Computed values

## model SiOCH (amorphous SiO2, methylated, Si-CH3: 2.8/nm², OH: 1.4/nm²) after the step MoF6 + O-H* → O-MoF5* + HF, reaction MoF5* + H2 → MoHF4* + HF, in-plane cell area 1.45 nm², pressure of the gas 10 Pa
transition-state theory on r2SCAN+rVV10 results
remark: not checked against measurements; one patch of a glass that a learned potential made; the slab may have a lower form
log10(net TOF / s⁻¹) at 150 °C, without competing reactions: -16.1
log10(net TOF / s⁻¹) at 250 °C, without competing reactions: -12.6
log10(net TOF / s⁻¹) at 350 °C, without competing reactions: -10.2
log10(net TOF / s⁻¹) at 450 °C, without competing reactions: -8.5